GeN4Sc2Zn in Pm by LDA (remark: doubtful) -> hole mass (harmonic mean over directions) 1.280 m_e
BaAu2Ga in R-3m by r2SCAN -> resistivity at 300 K 25.8 μΩ cm
InAl3N3As in Pm, at 16 GPa by r2SCAN -> lowest optical phonon at the zone centre (negative if imaginary) 75.30 cm⁻¹
InAl2N3 in P-3m1, at 6 GPa by PBEsol -> volume 9.5 Å³/atom
strontium chromium germanide (SrCrGe) in P4/nmm by PBEsol (remark: not the ground state) -> density of states within about 0.2 eV of the Fermi level 0.673 states/eV per atom, spin polarisation near the Fermi level 6.45 %, shear modulus (Hill average) 29.88 GPa, Young's modulus (Hill average) 72.98 GPa, elastic constant C11 123.0 GPa, elastic constant C12 19.59 GPa
lanthanum yttrium oxide (LaY3O8) in Cm by PBEsol -> static dielectric constant 14.9
yttrium aluminum silicide (YAlSi2) in P-3m1 by PBEsol -> elastic constant C44 56.12 GPa, Poisson's ratio (Hill average) 0.289, longitudinal speed of sound in a polycrystal 6.206 km/s, transverse speed of sound in a polycrystal 3.382 km/s, elastic Debye temperature 419.6 K
KNbO3 in Amm2, +1.6% biaxial strain in the (010) plane by WC -> computed smallest direct gap 2.887 eV
nickel chromium fluoride (NiCrF6) in R-3 by HSE06 -> lowest optical phonon at the zone centre (negative if imaginary) 113.1 cm⁻¹
CoCu5 in Cmmm, on the lattice of PdCu5 by EAM (force field) -> lowest optical phonon at the zone centre (negative if imaginary) 116.9 cm⁻¹
Cd3HgSSe3 in Pm by r2SCAN+rVV10 -> formation energy -0.60 eV/atom
AgCu2SbTe4 in I-42m, (110) plane strained biaxially by +1.5% by r2SCAN -> volume 30.1 Å³/atom
La2Rh3Ge in R-3m, -1.5% biaxial strain in the (0001) plane by vdW-DF3-opt2 -> volume 18.5 Å³/atom
molybdenum niobium nitride (MoNb5N6) in P-6m2 by r2SCAN -> density 8.452 g/cm³, mean distance to the nearest neighbour 2.195 Å, lattice constant a 2.959 Å, lattice constant c 16.71 Å, mean distance from the Mo site to its 6 nearest neighbours 2.170 Å
ClH2LuS2 in P2_1/m by r2SCAN -> formation energy -1.29 eV/atom
Eu2O2Se in P-3m1, uniaxially strained by -2% along [11-20] by SevenNet-l3i5 (machine-learned potential) -> lowest optical phonon at the zone centre (negative if imaginary) 88.55 cm⁻¹
BaScSiF in P4/nmm, -0.75% biaxial strain in the (100) plane by PBEsol -> energy relative to the unstrained cell 0.734 meV/atom, mean in-plane stress, positive in tension -0.653 GPa
BeCd2Te3 in P3m1, -2.4% biaxial strain in the (0001) plane by r2SCAN -> strain normal to the (0001) plane 1.592 %
CdClSb in P2_1/m by rVV10 -> density 5.035 g/cm³, mean distance to the nearest neighbour 2.721 Å, lattice constant a 4.735 Å, lattice constant b 4.204 Å, lattice constant c 9.052 Å, β of the conventional cell 99.28 °
Zr-Sc-Ag compound Zr3ScAg4 in I4mm by SOGGA11 -> volume 20.8 Å³/atom
Mo (molybdenum) in Im-3m, uniaxial [001] strain of +3%, laterally clamped by EAM (force field) -> energy relative to the unstrained cell 18.81 meV/atom, uniaxial stress, positive in tension 12.31 GPa
Re3S6Te2W in P3m1 by rVV10 -> density of states within about 0.4 eV of the Fermi level 0.617 states/eV per atom, spin polarisation near the Fermi level 7.78 %, shear modulus (Hill average) 18.47 GPa, Young's modulus (Hill average) 48.11 GPa, elastic constant C11 99.85 GPa, elastic constant C12 55.77 GPa
chromium tungsten chloride (CrWCl6) in R-3 by MVS (remark: not the ground state) -> density of states within about 0.4 eV of the Fermi level 0.498 states/eV per atom, spin polarisation near the Fermi level -10.80 %, largest spin moment on one atom 3.031 μB
Pt3TeS3Se2 in Cm by rVV10 -> formation energy -0.38 eV/atom